Simulation summary

Formula, Symmetry, Method, ΔE_mix vs. F-43m AlP and F-43m AlAs [meV atom⁻¹]
cubic ordered AlAs₀.₇₅P₀.₂₅, P-43m, DFT (r2SCAN), 5.162